Simulation summary

Randomly placed Zn atoms on Ir sites in Ir (Fm-3m) (2.9 per 100 lattice sites) was studied in DFT-PBEsol, where its density ρ equals 22.2 g/cm^3 and its relative volume difference from the pristine crystal with the same number of sites (uncertain by 0.5 percentage points or more) equals -0.1 %.
Pca2₁ HfO₂ with 6.25% Lu on cation sites, compensated by vacancies on 1.56% of O sites ((001) film at -2% biaxial strain, one quasi-random Hf30Lu2O63 cell) was studied in r2SCAN+rVV10, where its density ρ equals 10.723 g/cm^3 and its effective polar phonon frequency equals 325 1/cm.